[DFT (PBEsol)] Ru₈Si (space group No. 139): lowest zone-center optical phonon frequency (negative if imaginary) = 131.5 cm-1